tetragonal Zr2Au(100) (I4/mmm), film 9.9 angstroms in thickness / PBE / WF: 3.44 eV
tetragonal YTiGe(100) (P4/nmm), film 6.0 angstroms in thickness / PBEsol / WF: 3.65 eV
YAuPb, (110)-oriented film, thickness of about 10 Å, with substitution of the outermost Au by Hg / optB86b-vdW / WF: 4.42 eV
GaTe, neutral Ga on the Te site (GaTe) in a sheet, periodic cell with 36 atoms / RPBE (remark: doubtful) / WF: 4.65 eV
cubic VPtSi(110) (F-43m), film 6.1 angstroms in thickness / PBEsol / WF: 4.74 eV
Ga2Ta3 (P4/mbm), (100) surface, 13.7 Å film / r2SCAN / WF: 4.39 eV
AgIn, (100)-oriented film, film thickness ~7 Å, plane indexed on the ordered lattice, Sn replacing the outermost In atoms / LDA / WF: 4.38 eV
2H-Au(0001), film 9.6 angstroms in thickness / PBEsol / WF: 5.36 eV [measured: Au (Fm-3m): work function 5.1 eV (approximate value)]